Crystal	Space group	System	Theory	Result
K₂Nb₃F₉	C2/m	-	r2SCAN+rVV10	distance from the holes' edge to the other spin's 0.00 eV; holes' distance to the next band at their edge 0.95 eV
BaLaAgTe₃	Cmcm	elements: metals	r²SCAN	energy of the cheapest swap of two unlike atoms 1.06 eV
Ba₃Cu₁₁	Immm	-	r2SCAN+rVV10	energy of formation 0.0 eV per atom
La₃₆NbW₅O₇₂	P-1	-	GGA-PBEsol	density 6.67 g/cm³; energy above competing phases 7 meV/atom; states at Fermi level 0.23 per eV per atom